Computed values

hexagonal Ca2Zn6Ge3(11-21) slab (P-62m) / r2SCAN / surface energy per unit area 0.88 J/m2
tetragonal Fe2RhPt4Cu(102) slab (P4mm) / r2SCAN / surface energy per unit area 2.10 J/m2
hexagonal NbAs(11-22) slab (P-6m2) / r2SCAN / surface energy per unit area 2.04 J/m2
monoclinic Ca3PbTi8F40(011) slab (Cm) / r2SCAN / surface energy per unit area 0.23 J/m2
InTe (Fm-3m), (100) surface / r2SCAN+rVV10 / surface energy per unit area 0.38 J/m2
cubic Sc3Cu3Sb4(411) slab (I-43d) / r2SCAN / surface energy per unit area 0.93 J/m2
monoclinic Y5Ir2O12(001) slab (C2/m) / r2SCAN / surface energy per unit area 1.11 J/m2
orthorhombic CuGa(001) slab (Pnma) / RPBE / surface energy per unit area 0.60 J/m2
orthorhombic Ba2In2O5(010) slab (Ima2) / r2SCAN / surface energy per unit area 1.01 J/m2
cubic Cu4ZrTe4(211) slab (P-43m) / r2SCAN+rVV10 (remark: may be polar) / surface energy per unit area 0.65 J/m2
orthorhombic Ge2Te2Se(010) slab (Cmc21) / r2SCAN+rVV10 / surface energy per unit area 0.36 J/m2
Pd7Te (Fm-3m), (110) surface / PBEsol / surface energy per unit area 1.53 J/m2
orthorhombic NbGaSi(131) slab (Cmcm) / r2SCAN / surface energy per unit area 1.78 J/m2
monoclinic Hf2CoSi2(20-1) slab (C2/m) / r2SCAN / surface energy per unit area 2.07 J/m2
orthorhombic BaLuCuS3(011) slab (Cmcm) / r2SCAN / surface energy per unit area 0.60 J/m2
chalcopyrite MgSnSb2(100) slab / r2SCAN+rVV10 / surface energy per unit area 0.61 J/m2